DFT results

## MgSTeZn (space group #160)
a fit to the RPA's screening (on r²SCAN's bands) results
inverse range of the dielectric screening: 1.17 Å⁻¹